r2SCAN gives the monoclinic Mn₂Fe₃Ga₃(110) surface (C2/m, No. 12) a surface energy γ of 1.4 J/m².
r2SCAN gives the monoclinic VCrSi₄(010) surface (P2, No. 3) a surface energy γ of 1.9 J/m².
r2SCAN gives the (20-21) surface of ω-Zr (P6/mmm) a surface energy γ of 1.8 J/m². Measurements on Zr (α (hcp), P63/mmc) find a mean surface energy of 1.9 J/m².
r2SCAN gives the tetragonal Ga₂AsSe(101) surface (P4/mmm, No. 123) a surface energy γ of 0.2 J/m².
r2SCAN predicts that the (100) surface of Nb12InSn3 (Pmmm) has a surface energy γ of 2.0 J/m².
r2SCAN predicts that the monoclinic digallium tritelluride(010) surface (Cc, No. 9) has a surface energy γ of 0.3 J/m².
r2SCAN gives the tetragonal Sc₂TiIr₅B₂(311) surface (P4/mbm, No. 127) a surface energy γ of 2.3 J/m².
r2SCAN gives a (110) slab of purple plague (AuAl₂) (Fm-3m, No. 225) a surface energy γ of 1.3 J/m².
r2SCAN predicts that the (111) surface of Ca2Pt4Zn3 (Cmce) has a surface energy γ of 1.3 J/m².
r2SCAN+rVV10 gives the orthorhombic MgPtIn(112) surface (Pnma, No. 62) a surface energy γ of 1.2 J/m².
r2SCAN predicts that the (001) surface of ReGaGe (P4/nmm) has a surface energy γ of 1.7 J/m².
r2SCAN predicts that the rhombohedral SmMo₆S₈(10-11) surface (R-3, No. 148) (remark: perhaps lowered by a distortion) has a surface energy γ of 0.7 J/m².